{"compound": "rhombohedral Mg2Sn2As3", "space_group": "#160", "system": "(10-10)-plane biaxial strain: -2%", "method": "PET-OMAD-S (machine-learned potential)", "energy relative to the unstrained cell [meV/atom]": 4.263, "mean in-plane stress, positive in tension [GPa]": -1.546}
{"compound": "tetragonal Mn2Fe2Co10NiPd", "space_group": "#139", "system": "(001)-plane biaxial strain: -2%", "method": "DFT-PBEsol", "remark": "doubtful", "energy relative to the unstrained cell [meV/atom]": 8.962}
{"compound": "monoclinic Cd3Hg3S4Se2", "space_group": "#8", "system": "uniaxial [100] strain of +0.8%", "method": "DFT-PBEsol", "energy relative to the unstrained cell [meV/atom]": 0.231, "uniaxial stress, positive in tension [GPa]": 0.360}
{"compound": "tetragonal cadmium ferrite (CdFe2O4)", "space_group": "#141", "system": "+1.5% shear, axes [110] and [001]", "method": "PET-OMat-S (machine-learned potential)", "remark": "doubtful", "energy relative to the unstrained cell [meV/atom]": 0.550, "shear stress [GPa]": 1.011}
{"compound": "Nb3N2", "space_group": "R-3m", "system": "+1% biaxial strain in the (0001) plane", "method": "PET-MAD-S 1.6 (machine-learned potential)", "energy relative to the unstrained cell [meV/atom]": 1.637, "mean in-plane stress, positive in tension [GPa]": 2.167}
{"compound": "paraelectric lithium tantalate", "system": "+4.5% (0001) biaxial strain, out-of-plane dimension fixed", "method": "PET-OMat-S+D3(BJ) (machine-learned potential)", "energy relative to the unstrained cell [meV/atom]": 41.56, "mean in-plane stress, positive in tension [GPa]": 12.24}
{"compound": "HfZrGe2O8", "space_group": "P2", "system": "+0.5% biaxial strain in the (100) plane", "method": "DFT-r2SCAN", "energy relative to the unstrained cell [meV/atom]": 0.357, "mean in-plane stress, positive in tension [GPa]": 1.096}
{"compound": "Pt2CuAl", "space_group": "P4/mmm", "system": "+0.5% biaxial strain in the (100) plane", "method": "EAM (force field)", "energy relative to the unstrained cell [meV/atom]": 0.415, "mean in-plane stress, positive in tension [GPa]": 0.944}
{"compound": "monoclinic Ge6TeSe5", "space_group": "#8", "system": "ε = +2.4% along [001], all other strain components zero", "method": "MACE-MPA-0 (machine-learned potential)", "energy relative to the unstrained cell [meV/atom]": 2.931, "uniaxial stress, positive in tension [GPa]": 1.075}
{"compound": "tetragonal TiNbCo4Al2", "space_group": "#115", "system": "+1% (001) biaxial strain, out-of-plane dimension fixed", "method": "PET-OMat-S (machine-learned potential)", "energy relative to the unstrained cell [meV/atom]": 3.366, "mean in-plane stress, positive in tension [GPa]": 4.036}
{"compound": "tetragonal Ru5Cu2Al7", "space_group": "#123", "system": "(001)-plane biaxial strain: +0.8%", "method": "PET-OMat-S (machine-learned potential)", "energy relative to the unstrained cell [meV/atom]": 1.556, "mean in-plane stress, positive in tension [GPa]": 2.311}
{"compound": "monoclinic Mg2CdZnO4", "space_group": "#6", "system": "(001)-plane biaxial strain: -0.8%", "method": "DFT-r2SCAN", "energy relative to the unstrained cell [meV/atom]": 0.798, "mean in-plane stress, positive in tension [GPa]": -1.236}
{"compound": "TaNbMo2Ir4Si4", "space_group": "Pm", "system": "-2.4% biaxial strain in the (001) plane, other dimensions held", "method": "DFT-PBEsol", "remark": "doubtful", "energy relative to the unstrained cell [meV/atom]": 34.52}
{"compound": "monoclinic Hf2ZrTiN4", "space_group": "#10", "system": "(001)-plane biaxial strain: -1.5%", "method": "PET-OMat-S (machine-learned potential)", "energy relative to the unstrained cell [meV/atom]": 6.670, "mean in-plane stress, positive in tension [GPa]": -6.406}
{"compound": "L10 PtPd", "space_group": "#123", "system": "(001)-plane biaxial strain: -0.75%", "method": "PET-OMat-S (machine-learned potential)", "energy relative to the unstrained cell [meV/atom]": 0.895, "mean in-plane stress, positive in tension [GPa]": -1.256}
{"compound": "orthorhombic InB2N3", "space_group": "#36", "system": "(100)-plane biaxial strain: -1.5%", "method": "DFT-PBEsol", "energy relative to the unstrained cell [meV/atom]": 8.675, "mean in-plane stress, positive in tension [GPa]": -11.45}
{"compound": "monoclinic ordered Mg0.4Zn0.6O", "space_group": "#8", "system": "(001)-plane biaxial strain: -0.5%", "method": "DFT-PBE", "energy relative to the unstrained cell [meV/atom]": 0.315, "mean in-plane stress, positive in tension [GPa]": -0.717}
{"compound": "rhombohedral ordered Ge0.9Si0.1", "space_group": "#160", "system": "(0001)-plane biaxial strain: -2.4%", "method": "Tersoff (force field)", "energy relative to the unstrained cell [meV/atom]": 15.81, "mean in-plane stress, positive in tension [GPa]": -4.881}
{"compound": "Hg3In2S6", "space_group": "P3m1", "system": "+3% uniaxial strain along [11-20], other dimensions held", "method": "rev-vdW-DF2", "energy relative to the unstrained cell [meV/atom]": 4.557, "uniaxial stress, positive in tension [GPa]": 1.991}
{"compound": "Pt10AuAlP2", "space_group": "Pmmm", "system": "+2.25% biaxial strain in the (001) plane", "method": "MACE-MPA-0 (machine-learned potential)", "energy relative to the unstrained cell [meV/atom]": 8.972, "mean in-plane stress, positive in tension [GPa]": 3.884}
{"compound": "Ni4GeSi3", "space_group": "Pm", "system": "+1.5% uniaxial strain along [001], other dimensions held", "method": "MACE-MPA-0 (machine-learned potential)", "energy relative to the unstrained cell [meV/atom]": 1.871, "uniaxial stress, positive in tension [GPa]": 3.140}
{"compound": "HfZrTi2O8", "space_group": "P422", "system": "-4.5% uniaxial strain along [110], other dimensions held", "method": "MACE-MPA-0 (machine-learned potential)", "energy relative to the unstrained cell [meV/atom]": 20.97, "uniaxial stress, positive in tension [GPa]": -14.61}
{"compound": "zinc silicate phase II", "system": "uniaxial [001] strain of +1.2%", "method": "rigid-ion Morse (force field)", "energy relative to the unstrained cell [meV/atom]": 0.358, "uniaxial stress, positive in tension [GPa]": 0.847}
{"compound": "rhombohedral ordered In0.8Al0.2As", "space_group": "#160", "system": "+3% shear, axes [0001] and [1-100]", "method": "DFT-PBEsol", "energy relative to the unstrained cell [meV/atom]": 1.845, "shear stress [GPa]": 0.721}